First-principles data

| compound | symmetry | functional | result |
|---|---|---|---|
| Mg2InSbTe2 | P63mc | G0W0@r2SCAN | hole complexity factor (G0W0) 3.6; G0W0 hole effective mass along the lightest direction 0.15 m_0; assured hole complexity factor (G0W0) 3.6; assured m*_DOS,h (G₀W₀) 0.53 m_0 |
| MgHf3C2N2 | R-3m | Meep, on r2SCAN | extinction ratio of the wire-grid polarizer at 193 nm 36.8 dB; TM transmittance of the wire grid at 193 nm 24 % |